{"formula": "TaNb2Rh3", "sg": "P4/mmm", "case": "neutral O interstitial, 24-atom cell", "xc": "SCAN+rVV10", "density of states within about 0.4 eV of the Fermi level [states/eV per atom]": 0.689}
{"formula": "ScTi5Co6", "sg": "Immm", "case": "neutral Ti vacancy (site 1 of 3), 24-atom cell", "xc": "GGA-PBEsol", "density of states within about 0.4 eV of the Fermi level [states/eV per atom]": 0.859, "net spin moment of the cell [μB]": 0.000, "largest spin moment on one atom [μB]": 0.000}
{"formula": "cubic Ru7 Si6 Zr4", "sg": "Im-3m, #229", "case": "neutral Si-on-Ru antisite defect (SiRu) (12-fold site), 34-atom simulation cell", "xc": "r²SCAN+D3(BJ)", "density of states within about 0.4 eV of the Fermi level [states/eV per atom]": 0.464}
{"formula": "tetragonal Ag1 Ba2 In4 Zn3", "sg": "P-4m2, #115", "case": "neutral H interstitial defect (H_{i}), 30-atom simulation cell", "xc": "GGA-PBEsol", "density of states within about 0.4 eV of the Fermi level [states/eV per atom]": 0.487}
{"formula": "hexagonal Cu3 Sn1", "sg": "P6_3/mmc, #194", "xc": "v2-sregTM", "density of states within about 0.4 eV of the Fermi level [states/eV per atom]": 0.261}
{"formula": "triclinic Ag1 F12 Ta2", "sg": "P-1, #2", "case": "O atom occupying a F lattice site (OF) (site 4 of 6), on 1 of 24 sublattice sites", "xc": "rVV10", "density of states within about 0.4 eV of the Fermi level [states/eV per atom]": 0.188}
{"formula": "Ag2HgSnOTe3", "sg": "Cm", "xc": "r²SCAN", "density of states within about 0.4 eV of the Fermi level [states/eV per atom]": 0.151}
{"formula": "triclinic B6 Nb7 S1", "sg": "P-1, #2", "case": "near configuration", "xc": "r²SCAN+SOC", "density of states within about 0.4 eV of the Fermi level [states/eV per atom]": 0.357}
{"formula": "tetragonal Ag1 Co1 Hf4", "sg": "P4/mmm, #123", "xc": "GGA-PBEsol", "density of states within about 0.4 eV of the Fermi level [states/eV per atom]": 0.744, "largest spin moment on one atom [μB]": 0.000, "spin polarisation near the Fermi level [%]": -5.81}
{"formula": "orthorhombic Pd1 Sc1 Si1", "sg": "Pnma, #62", "xc": "r²SCAN+SOC", "density of states within about 0.4 eV of the Fermi level [states/eV per atom]": 0.491}
{"formula": "Y6BiO12", "sg": "R-3", "xc": "r²SCAN", "density of states within about 0.4 eV of the Fermi level [states/eV per atom]": 0.577}
{"formula": "CuAuO2", "sg": "I4122", "xc": "TASK", "density of states within about 0.4 eV of the Fermi level [states/eV per atom]": 0.473}